Computed values

Zn$_{5}$CdSe$_{6}$ (#157) / HSE06 (remark: doubtful: it includes the strain energy of another functional's geometry) / excess enthalpy over a mechanical mixture of P63mc CdSe and P63mc ZnSe 5.165 meV atom⁻¹
CoRu$_{7}$ (#225) / PET-OMat-S (machine-learned potential) / longitudinal sound speed in the polycrystalline material 6.504 km s⁻¹ / shear sound speed (polycrystalline) 3.728 km s⁻¹ / Debye temperature from elastic constants 518.7 K
V$_{5}$Cr (#123), cell parameters taken from Ta$_{5}$Cr / r2SCAN (remark: doubtful) / mean nearest-neighbour distance 2.763 Å / mean first-shell distance at the V site 2.958 Å
HfSn$_{2}$SiO$_{8}$ (#35) / r2SCAN (remark: without LO-TO splitting) / ω$_{max}$(Γ) 828 1/cm
Mn$_{2}$OsSn (#216), cell parameters taken from Mn$_{2}$FeSn / PBEsol (remark: doubtful) / magnetization M 0.51 μB per atom
WCo$_{3}$Al$_{2}$ (#123), under biaxial strain of +1.5% in the (001) plane, other dimensions fixed / AM05 / calculated band-gap energy 0.00 eV
PdNi$_{2}$AgSn$_{2}$ (#65) / PET-OMat-S (machine-learned potential) / lowest zone-centre optic mode frequency (negative when imaginary) 31.02 1/cm
Sr$_{4}$BaS$_{5}$ (#139), cell parameters taken from Sr$_{4}$PbS$_{5}$ / PBEsol / static ε$_{r}$ 11.7
SrAgPtSi2 (I-4m2) / HSE06 / DOS within ~0.2 eV of E$_{F}$ 0.349 states/eV per atom / G$_{VRH}$ 48.88 GPa / VRH-averaged elastic modulus E 126.4 GPa / elastic constant C$_{11}$ 164.5 GPa / elastic constant C$_{12}$ 52.18 GPa / elastic constant C$_{13}$ 78.66 GPa
LaAuZnSb$_{2}$ (#156) / PBEsol (remark: without LO-TO splitting) / ω$_{max}$(Γ) 180 1/cm
LaHfBiO$_{6}$ (#149) / HSE06 / lowest zone-centre optic mode frequency (negative when imaginary) 80.86 1/cm
HfCo$_{2}$In (#225) / PBEsol+DMFT / largest persistent d-electron local moment in the paramagnet 0.476 Bohr magnetons / largest instantaneous d-shell moment m$_{inst}$ 1.462 Bohr magnetons / mass enhancement m*/m 1.987
ScMnPb (#194) / r2SCAN / a 4.775 Å / lattice parameter c 6.291 Å / density 8.209 g/cm3 / mean nearest-neighbour distance 2.887 Å
Ir2Co5NiGe4 (Fmm2) / PBEsol+DMFT / largest persistent d-electron local moment in the paramagnet 0.640 Bohr magnetons / largest instantaneous d-shell moment m$_{inst}$ 1.513 Bohr magnetons / mass enhancement m*/m 1.808
In5AlP4As2 (P3m1) / HSE06 / calculated band-gap energy 1.25 eV
TiAl$_{2}$ (#63), cell parameters taken from MoAl$_{2}$ / HSEsol / DOS within ~0.2 eV of E$_{F}$ 0.461 states/eV per atom